Relaxed structures from a DFT study of an ordered monolayer of the thiol C10H5F17S (R-SH → RS* + H*, R = 1H,1H,2H,2H-perfluorodecyl, H* on a surface anion) on bare rutile TiO2(110)

They can include metastable forms, forms that only their symmetry keeps from distorting, and reference structures, such as a clean host or a free molecule. Many lattices were held, and may come from another functional. Learned potentials proposed many of the starting structures, and made any amorphous part.

A slab (20 C, 34 F, 20 H, 65 O, 2 S and 30 Ti atoms), relaxed in rev-vdW-DF2 with the first 45 atoms held:
171
Lattice="-13.3526 -1.7434 0 1.4492 -6.9734 0 0 0 42" pbc="T T F"
H -11.21 -8.213 1
H -8.829 -6.47 1
H -6.449 -4.726 1
H -4.068 -2.983 1
H -1.687 -1.239 1
H -5.703 -7.205 1.433
O -9.419 -7.135 1.391
H -3.322 -5.462 1.433
O -7.039 -5.392 1.391
H -11.913 -3.719 1.433
H -0.941 -3.719 1.433
O -4.658 -3.648 1.391
H -9.533 -1.975 1.433
O -13.249 -1.905 1.391
O -2.277 -1.905 1.391
O -2.846 -6.102 2.001
O -11.438 -4.358 2.001
O -0.466 -4.358 2.001
O -9.057 -2.615 2.001
O -6.676 -0.872 2.001
O -7.583 -7.125 3.27
Ti -9.523 -6.973 3.27
Ti -4.037 -6.973 3.27
O -11.463 -6.822 3.27
O -0.491 -6.821 3.27
O -5.202 -5.382 3.27
Ti -7.142 -5.23 3.27
Ti -1.656 -5.23 3.27
O -9.082 -5.078 3.27
O -2.821 -3.639 3.27
Ti -10.247 -3.487 3.27
Ti -4.761 -3.487 3.27
Ti 0.725 -3.487 3.27
O -6.701 -3.335 3.27
O -11.413 -1.895 3.27
O -0.441 -1.895 3.27
Ti -7.867 -1.743 3.27
Ti -2.381 -1.743 3.27
O -4.321 -1.591 3.27
Ti 0 0 3.27
O -2.846 -6.102 4.538
O -11.438 -4.358 4.538
O -0.466 -4.358 4.538
O -9.057 -2.615 4.538
O -6.676 -0.872 4.538
O -9.509 -6.991 5.31
O -7.12 -5.24 5.308
O -4.726 -3.493 5.313
O -2.377 -1.772 5.306
O -13.312 -1.749 5.302
Ti -1.17 -0.884 6.373
O -7.151 -7.699 6.548
Ti -8.336 -6.141 6.517
O -9.472 -4.519 6.546
Ti -5.919 -4.337 6.503
O -7.097 -2.781 6.545
Ti -10.634 -7.8 6.619
Ti -5.212 -7.828 6.595
O -11.862 -6.269 6.556
O -0.889 -6.272 6.555
O -4.77 -5.959 6.56
Ti -11.433 -4.364 6.638
O -2.387 -4.213 6.601
Ti -3.606 -2.682 6.627
Ti -9.042 -2.643 6.594
O -10.988 -2.473 6.581
O -0.015 -2.467 6.585
O -4.718 -1.038 6.571
Ti -2.818 -6.125 6.659
Ti -0.446 -4.376 6.682
O -7.112 -5.256 7.841
O -9.497 -6.976 7.87
O 1.436 -6.969 7.856
O -4.755 -3.504 7.876
O -2.354 -1.728 7.863
O -9.015 -2.626 8.539
O -5.231 -7.836 8.554
O -2.828 -6.127 8.582
O -11.404 -4.402 8.555
O -0.42 -4.396 8.585
Ti -7.128 -5.246 9.627
Ti -13.325 -1.755 9.644
Ti -2.357 -1.756 9.654
Ti -7.832 -1.765 9.751
Ti -10.289 -3.588 9.939
O -6.711 -3.377 9.898
O -11.423 -1.933 9.912
O -7.537 -7.118 9.975
Ti -3.934 -6.909 9.985
O -0.438 -6.87 10.039
O -5.225 -5.391 10.01
O -9.012 -5.097 9.955
O -2.784 -3.604 9.971
Ti -4.734 -3.498 10.046
Ti 0.717 -3.508 10.021
O -0.431 -1.875 9.986
O -4.259 -1.601 9.992
Ti -9.485 -7.021 10.098
O -11.415 -6.891 10.072
Ti -1.594 -5.236 10.06
O -2.838 -6.098 11.149
O -11.403 -4.365 11.113
O -9.036 -2.608 11.139
O -0.437 -4.353 11.151
O -6.64 -0.948 11.172
H -9.459 -2.025 11.831
H -6.212 -1.595 11.807
H -7.054 -4.53 12.188
S -9.158 -7.178 12.446
S -4.942 -3.341 12.404
H -11.502 -7.853 12.557
H -5.709 -5.606 12.69
C -6.174 -4.621 12.853
H -11.344 -5.365 12.999
C -10.778 -7.434 13.272
F -0.03 -2.435 13.464
F -8.872 -3.958 13.736
C -11.274 -6.094 13.819
F -0.144 -5.251 13.788
F -7.455 -2.27 13.993
H -10.621 -8.17 14.073
C -6.639 -4.51 14.312
F -2.201 -1.095 14.265
C 0.725 -4.453 14.497
C -7.784 -3.529 14.473
H -10.565 -5.693 14.56
F -2.212 -3.741 14.588
H -7.013 -5.492 14.65
C 0.068 -3.048 14.688
H -5.809 -4.218 14.971
F -10.284 -2.339 15.229
C -1.345 -3.02 15.357
F -2.302 -6.318 15.466
F -12.422 -4.056 15.462
C -1.961 -1.583 15.518
F -4.253 -2.233 15.64
F 0.853 -5.026 15.752
F -4.67 -7.267 15.931
C -8.253 -3.35 15.949
F -7.26 -7.976 16.041
C -9.314 -2.221 16.183
F -1.069 -0.77 16.155
C -3.3 -1.537 16.334
F -8.79 -4.545 16.368
C -2.399 -7.065 16.599
F -1.239 -3.604 16.588
F -7.154 -3.081 16.717
F -9.949 -7.46 16.779
F -4.146 -4.694 16.883
C -3.902 -7.065 17.042
F -3.109 -2.124 17.55
F -1.646 -6.484 17.578
F -10.874 -3.297 17.63
C -10.001 -2.252 17.592
C -4.398 -5.742 17.702
C -9.336 -7.901 17.918
F -5.736 -5.827 17.891
F -5.575 -1.097 17.937
F -8.445 -6.954 18.33
F -9.045 -2.439 18.548
F -12.938 -1.784 18.495
F -11.164 -5.848 18.602
F -3.808 -5.525 18.894
C -10.429 -8.084 19.028
C -10.947 -6.73 19.621
F 0.027 -5.358 19.628
F -11.345 -1.853 20.045
C -12.277 -6.843 20.435
F -9.996 -6.221 20.455
F -12.5 -5.667 21.065
F 1.171 -6.079 21.364
